With DFT (LDA), we obtain for F<sub>3</sub>NS (Pnma, #62) a calculated E<sub>gap</sub> of 4.2 eV. Calculations on the lead zinc telluride PbZnTe<sub>2</sub> (R3m, #160) (-2% biaxial strain in the (0001) plane) with HSE06+D3 yield a lowest optical-branch frequency at the BZ center (negative for an imaginary mode) of 21.78 cm^-1. Calculations on MoRu6Co3 (P3m1) with DFT (r2SCAN) yield a lattice parameter along the a axis of 2.685 Å, a c of 20.92 Å, a calculated density of 11.18 g/cm3, an average distance from each atom to its closest neighbor of 2.568 Å, a shortest Ru–X distance (X in the first shell) of 2.558 Å and a maximum distance from Ru to its first-shell neighbors of 2.685 Å. Calculations on Br<sub>2</sub>HK (R-3m, #166) with hybrid DFT (HSE06) yield a m<sub>h</sub>* (harmonic average over directions) of 1.480 m_0. With DFT (LDA), we obtain for C4H2N10O7 (Pc) (at 6 GPa) (remark: doubtful) a conduction-band effective mass of 3.32 m_0. Calculations on the calcium silver mercury arsenide Ca<sub>2</sub>AgHgAs<sub>2</sub> (P-6m2, #187) with MACE-MPA-0 (machine-learned potential) yield an average volume per atom of 24 Å³ per atom. Calculations on CN<sub>3</sub>Nb<sub>4</sub>Ru<sub>4</sub> (I4mm, #107) with PET-MAD-S 1.6 (machine-learned potential) yield an average volume per atom of 12 Å³ per atom. With DFT-PBEsol, we obtain for Rh4Fe (R-3m) (at 12 GPa) a relative volume change of -4.042 %. Calculations on Ca3Cr2O7 (I4/mmm) with DFT (LDA) (remark: not the ground state; doubtful: it includes the strain energy of another functional's geometry) yield a ΔE<sub>f</sub> of -2.9 eV atom⁻¹. With DFT-PBEsol, we obtain for BaSrHgPb (F-43m) a calculated E<sub>gap</sub> of 0.0 eV. Calculations on Ca2CdSb2 (Cmc21) with mTASK yield a calculated direct band gap of 1.543 eV. Calculations on intermetallic Ti<sub>3</sub>Mg (Pm-3m, #221) with DFT (r2SCAN) yield an average volume per atom of 18 Å³ per atom. With hybrid DFT (HSE06), we obtain for Mo4AuGeC2 (P-6m2) (-0.8% uniaxial strain along [11-20]) a calculated E<sub>gap</sub> of 0.0 eV. Calculations on intermetallic RhZn<sub>7</sub> (Fm-3m, #225) with MACE-MPA-0 (machine-learned potential) yield a bulk modulus B<sub>0</sub> of 94 GPa. With WC, we obtain for intermetallic MnNiSn (F-43m, #216) a density of states within about 0.2 eV of the Fermi energy of 0.551 states/eV per atom, a mean Fermi velocity ⟨v<sub>F</sub>⟩ of 4.806 10⁵ m/s, a spin polarisation in the vicinity of the Fermi level of 12.37 % and a maximum spin magnetic moment on a single atom of 3.163 Bohr magnetons. With DFT (r2SCAN), we obtain for GeLaNV (P4/nmm, #129) a ΔE<sub>f</sub> of -0.9 eV atom⁻¹.